formula; theory; remark; result
S-site Au in free-standing 2H-WS2 single layer; r²SCAN+rVV10; "a lower bound, as the guest's own compounds aren't counted; not checked against measurements"; "formation energy at q = 0 under tungsten-rich conditions with face-centered cubic gold as the Au source 2.67 eV; formation energy at q = 0 under sulfur-rich conditions with face-centered cubic gold as the Au source 3.95 eV"
Mo-site Rh in free-standing 2H-MoS2 single layer; HSE06; "a hybrid suits the metal reservoir poorly; not checked against measurements"; E_form (neutral, vs. fcc Rh and bcc Mo) 4.01 eV
Zr on W's site beside a vacancy of Se in free-standing monolayer 2H-WSe2; HSE06; "a lower bound, as the guest's own compounds aren't counted; not checked against measurements"; "neutral-state formation energy at W-rich chemical potentials, with hexagonal close-packed zirconium as the Zr source 0.74 eV; neutral-state formation energy at Se-rich chemical potentials, with hexagonal close-packed zirconium as the Zr source -0.23 eV"
Ti on Mo's site in free-standing monolayer 2H-MoTe2; rev-vdW-DF2; "a lower bound, as the guest's own compounds aren't counted; not checked against measurements"; "neutral-state formation energy at Mo-rich chemical potentials, with hexagonal close-packed titanium as the Ti source -0.44 eV; neutral-state formation energy at Te-rich chemical potentials, with hexagonal close-packed titanium as the Ti source -0.97 eV"